Simulation summary

Q: What does r²SCAN+rVV10 give for YIr$_2$(100) on CaSb$_2$O$_6$(10$\bar{1}$2) (remark: this method failed a lab check: work of separation)?
A: The separation work is 2.79 J/m^2.

Task: estimate the r²SCAN+rVV10 result for Li(110) on W2B(101) (CuAl2 structure).
Answer: ideal work of separation (W$_{sep}$) 2.56 J/m^2, min(W$_{sep}$, 2γ_metal) 1.10 J/m^2, contact angle (CA) 0 degrees and interface distance d$_{int}$ 1.69 Å